r²SCAN gives the (010) surface of Sc2AlNbO7 (space group Cm) (13.3 Å film) a VBM depth below vacuum of 6.54 eV.
GGA-PBEsol predicts that the (100) face of GaAl₄As₂Sb₃ (space group I4̄m2, #119) (film 8.4 angstroms in thickness) has a VBM depth below vacuum of 4.84 eV.
vdW-DF-C09 predicts that the (112̄0) face of Ba₂AuCuAs₂ (space group P6̄m2, #187) (film 11.0 angstroms in thickness) has a VBM depth below vacuum of 3.11 eV.
r²SCAN predicts that the (100) surface of AgAlO2 (space group Pna21) (5.3 Å film) has a VBM depth below vacuum of 5.64 eV.